Simulation summary

Formula	Symmetry	System	Theory	Remark	Relaxed work of separation W_sep (both surfaces combined) [J/m^2]
Cu	Fm3̄m	(110) cleavage with H occupying interstitial sites on the fracture plane, 2.77 H atoms/nm² (1 per 4 primitive surface cells), charge-neutral supercell, cleaved between atomic layers 1.26 Å apart	r2SCAN+rVV10 on r2SCAN geometries	not checked against measurements	3.96
Al	Fm3̄m	(111) cleavage with H occupying interstitial sites on the fracture plane, 4.84 H atoms/nm² (1 per 3 primitive surface cells), charge-neutral supercell, cleaved between atomic layers 2.30 Å apart	r2SCAN+rVV10 on r2SCAN geometries	not checked against measurements	1.751